Computed values

Formula	Symmetry	Case	Theory	Remark	Result
gaseous VCl3(NHtBu)	-	name: (tert-butylamido)trichlorovanadium	ωB97M-V//ωB97X-D3(BJ)	-	change in the anion's energy on relaxing from the neutral's geometry -0.53 eV
bixbyite indium sesquioxide	Ia-3	pair made of aluminum on the indium site and molybdenum on the indium site, charge +3, on the In site with 6 O at 2.18 Å and the In site with 6 O at 2.13 to 2.23 Å, atom: Al with 5 O at 1.85 to 1.97 Å, part of the defect	PBEsol ΔSCF on r²SCAN geometries	such values missed their lab check, which had only other elements	core-level Al 2p binding-energy shift (relative to Al on In's site at charge 0) 0.96 eV
2H-aluminium nitride	-	bismuth on the aluminum site, charge state q = 0	PBEsol (partly with r²SCAN force constants) + T-matrix	not checked against measurements	lowest resonant phonon-scattering frequency (sharp or broad, from the scattering phase shifts) 2.2 THz
reaction Mo((CH3)3CN)2(N(CH3)2)2* → Mo(CH3C(CH2)(CH3)N)((CH3)3CN)(N(CH3)2)2* + H* on Si-terminated Mo5Si3(110)	-	-	harmonic transition-state theory on rev-vdW-DF2	this method missed its lab check on barriers; the barrier may be too low, as DFT didn't follow the whole path	log10 of the forward rate constant in s⁻¹ (200 °C) 2.3; log10 of the forward rate constant in s⁻¹ (300 °C) 4.1; log10 of the forward rate constant in s⁻¹ (400 °C) 5.3; log10 of the backward rate constant in s⁻¹ (300 °C, per site at unit coverages) 2.1; log10 of the reaction probability per collision from the gas (300 °C) -0.2
alpha-Al2O3	R-3c	As on Al's site, net spin 0 μB at charge +2 and 1 μB at charge +1	DD-r²SCAN	one charge is never the lowest (negative U); such barriers missed their lab check, and real ones can be far lower	Marcus capture barrier (electron capture at charge +2) 0.79 eV; classical capture barrier from the configuration-coordinate curves (hole capture at charge +1) 1.55 eV; Marcus capture barrier (hole capture at charge +1) 0.99 eV
bilayer of a-Al₂O₃ on top of a-InGaZnO₄	-	added Fe atom (bonded to 5 O at 1.81 to 2.05 Å; 2.3 Å into the amorphous InGaZnO4 from the interface) at Fe on Ga's site with added H (charge +1; spin moment 5 μB; 1.6 Å into the amorphous InGaZnO4 from the interface) in a stack	HSE	one small model of the interface	intrinsic-atomic-orbital (IAO) charge of Fe (ground state) 1.75 e
initially bare monoclinic HfO2(-111), after adsorbing 1.5 HBr per nm²	-	1.31 nm² cell	HSE06//r²SCAN+rVV10	-	shift of the vacuum level from the unmodified surface (against the potential deep in the slab) 0.25 eV
gas-phase oxidative addition Rh(C2H4)Cp + SiHCl3 → RhH(SiCl3)(C2H4)Cp	-	-	ωB97X-D3(BJ)	-	Hirshfeld charge on the Rh in the product 0.29 e